DFT results

1. RbCu(SeO₄)₂ [No. 12]: DFT (r2SCAN) magnitude of C_Q(Cu) 77.5 MHz, position of the highest-frequency peak in the copper NQR spectrum 38.8 MHz, V_zz(Se) -10.3 ×10²¹ V/m², EFG asymmetry (Se) 0.58
2. La₅Cu₂Ga₅ [No. 12]: DFT (r2SCAN) interband ε_2 at 0.5 eV 82, interband ε_2 at 0.75 eV 57, interband ε_2 at 1 eV 38, interband ε_2 at 1.25 eV 27, interband ε_2 at 1.5 eV 20, interband ε_2 at 2 eV 16
3. BaPt₂Al [No. 166]: DFT (r2SCAN) Ba 5d partial density of states at the Fermi level per eV per Ba atom 0.34, Pt 5d partial density of states at the Fermi level per eV per Pt atom 0.17, Al 3p partial density of states at the Fermi level per eV per Al atom 0.35
4. MgH₂P₂O₆·4H₂O [No. 2]: r2SCAN+rVV10 mean Bader basin volume V_Bader of Mg 4.5 Å³, mean Bader basin volume V_Bader of H 1.7 Å³, mean Bader basin volume V_Bader of P 5.6 Å³, mean Bader basin volume V_Bader of O 17.5 Å³